The (11-20) surface of Si2CGe (P3m1) (6.8 Å film) was studied in PBEsol, where its mean distance to the nearest neighbour equals 1.997 Å, its distance between the film's outermost nuclei equals 6.784 Å and its shortest distance between two atoms equals 1.825 Å.
O substituting for N (next to 2 Hf, 2 Ti and 2 Zr) in HfZr2TiN2 (Amm2) (1 in 8) was studied in PBE, where its density of states within about 0.4 eV of the Fermi level equals 0.511 states/eV per atom.
Within WC, In2Na (P6/mmm, hexagonal) is found to have a density of states within about 0.4 eV of the Fermi level of 0.399 states/eV per atom.
Hf2NbS2Te4 (P3m1, trigonal) was studied in PBE+D3(BJ), where its density of states within about 0.4 eV of the Fermi level equals 0.458 states/eV per atom.
Within r²SCAN, neutral Sn_Ge (next to 4 Si) in Ge5Si2Sn (P3m1, trigonal) (cell size N_atoms = 32) is found to have a density of states within about 0.4 eV of the Fermi level of 0.062 states/eV per atom.
Within PET-OMAD-S (machine-learned potential), AuCa4InN2 (Amm2, orthorhombic) is found to have a bulk modulus of 53 GPa.
Neutral Te_i in MgSeTeZn (P3m1, trigonal) (36-atom supercell, elemental reference states) was studied in SevenNet-l3i5 (machine-learned potential), where its formation energy equals 1.0 eV.
CsCl-type CoSi (Pm-3m, cubic) was studied in PBE, where its largest spin moment on one atom equals 0.622 μB.
Mg3Zn2CdS3Se3 (Cm) was studied in PBE, where its static dielectric constant equals 9.
Within PBEsol, the (110) surface plane of CSi2 (Imma, orthorhombic) (11.3-Å-thick slab) is found to have a work function of 4.7 eV.
Neutral V_N (next to 3 Ge and 1 Sn) in Ge2N4Sn (Imma, orthorhombic) (cell size N_atoms = 28) was studied in PBE, where its mean outward shift of the defect site's first shell of neighbours equals 0.013 Å and its largest shift of a host atom equals 0.134 Å.
A sheet of γ-GaSe (R3m) (1 layer) was studied in PBE+D3(BJ), where its electron affinity equals 3.8 eV. Experiment gives GaSe (phase not stated) an electron affinity of 3.35 eV.
Within revTPSS, the (100) surface plane of tetragonal O2Zr (7.2-Å-thick slab) is found to have an electron affinity of 2.2 eV. Experiment gives O2Zr (phase not stated) an electron affinity of 2.5 eV.
Within PW91, Nb_Ti in O3SrTi (Amm2, orthorhombic) (doped with 25% niobium) is found to have a calculated widest gap near the Fermi level of 2.136 eV and a calculated gap between filled and empty levels of 0.000 eV. Experiment gives O3SrTi (perovskite) a band gap of 3.2 eV (n-type anode, band-gap light photon energy).
Within PBE+D3(BJ), MoS4Ta (P-6m2, hexagonal) is found to have a lattice constant a of 3.228 Å and a lattice constant c of 12.00 Å.
Within PBE+D3(BJ), Bi2Sb2SeTe5 (C2/m, monoclinic) is found to have a lowest optical phonon at the zone centre (negative if imaginary) of 34.78 cm⁻¹.